orthorhombic perovskite NaFeF3, (100) face, t_film = 8.5 Å | HSE06 | E_vac − E_VBM: 5.34 eV
K2TiF5 [Immm], (100) face, t_film = 9.9 Å | PBEsol | E_vac − E_VBM: 1.76 eV
Sn2HgS3 [I4/mmm], (100) face, t_film = 8.1 Å | r2SCAN | E_vac − E_VBM: 5.06 eV
Bi5Sb7 [Cm], (010) surface, 13.2 Å film | PBEsol+D3(BJ) (remark: doubtful: the cells may differ in a second way, such as a distortion that only some of them made, so their differences needn't come from the stated change) | E_vac − E_VBM: 4.32 eV
ordered In0.5Ga0.5N [Pmc21], (010) face, t_film = 11.6 Å | r2SCAN | E_vac − E_VBM: 4.90 eV
ordered Hf0.75Ti0.25SSe, sheet | HISS | E_vac − E_VBM: 6.64 eV
LiMgInO3 [Imm2], (010) face, t_film = 6.4 Å | HSE06 | E_vac − E_VBM: 6.21 eV
BiSbSeTe2, sheet | LDA | E_vac − E_VBM: 5.42 eV
InGaAlAs3 [P3m1], (11-20) surface, 4.1 Å film | PBEsol | E_vac − E_VBM: 5.35 eV
KTlCl4 [I41/a], (001) face, t_film = 11.3 Å | PBEsol | E_vac − E_VBM: 7.66 eV
Rb2GeClBr3 [Immm], (100) face, t_film = 12.9 Å | PBEsol | E_vac − E_VBM: 4.62 eV
Hg3S2Se [Cc], (010) surface, 6.3 Å film | vdW-DF2 | E_vac − E_VBM: 5.48 eV
ordered CdS0.4Se0.6 [I-4m2], (100) face, t_film = 4.2 Å | HSE06 | E_vac − E_VBM: 6.28 eV
ordered In0.25Ga0.5Al0.25P [P3m1], (11-20) face, t_film = 3.9 Å | PBEsol | E_vac − E_VBM: 5.81 eV
In2AlAs3 [C2], (100) face, t_film = 12.6 Å | r2SCAN+D3(BJ) | E_vac − E_VBM: 5.28 eV
In2Al2NP3 [P3m1], (11-20) face, t_film = 9.6 Å | r2SCAN | E_vac − E_VBM: 5.45 eV
BaNiSn [P213], (001) face, t_film = 3.4 Å | MGGAC | E_vac − E_VBM: 3.42 eV
Pb5CdS6 [C2/m], (010) face, t_film = 18.5 Å | HISS | E_vac − E_VBM: 4.99 eV
Ca2GeS4 [Fddd], (001) face, t_film = 11.3 Å | TM | E_vac − E_VBM: 6.14 eV
MgZn2S3 [Cmc21], (100) face, t_film = 17.4 Å | PBEsol+U | E_vac − E_VBM: 6.55 eV
HfSnS3Se [Imm2], (110) surface, 10.4 Å film | r2SCAN | E_vac − E_VBM: 6.27 eV
ordered Cd0.5Zn0.5S0.75Se0.25 [R3m], (11-20) face, t_film = 8.0 Å | HISS | E_vac − E_VBM: 6.88 eV
YFeF6 [Fm-3m], (001) face, t_film = 8.2 Å | HISS | E_vac − E_VBM: 11.06 eV
BaPdO3 [C2/m], (010) face, t_film = 11.3 Å | r2SCAN+D3(BJ) | E_vac − E_VBM: 5.05 eV
CuMnBiSe3 [P21/m], (010) face, t_film = 5.9 Å | HSE06 (remark: not the ground state) | E_vac − E_VBM: 4.81 eV
AuGeP2 [I-42d], (110) face, t_film = 7.8 Å | TASK | E_vac − E_VBM: 5.23 eV
LaBiO4 [C2/c], (001) face, t_film = 8.3 Å | r2SCAN+D3(BJ)-ATM | E_vac − E_VBM: 5.92 eV
Ca2CdSb2 [Cmc21], (010) surface, 8.6 Å film | LDA | E_vac − E_VBM: 3.40 eV
CrSnO4 [I-4m2], (100) face, t_film = 7.6 Å | BEEF-vdW | E_vac − E_VBM: 5.75 eV
SnZnTe2, neutral missing tellurium atom (next to 3 Sn) in a sheet, 36 atoms per supercell | HISS (remark: doubtful) | E_vac − E_VBM: 5.93 eV
Y2GeCl2 [R-3m], sheet, layer number N = 1 | HSE06+D3 | E_vac − E_VBM: 4.49 eV
ordered Hf0.5Zr0.25Ti0.25Se2 [C2/m], sheet, 3-layer-thick film | rev-vdW-DF2 | E_vac − E_VBM: 5.62 eV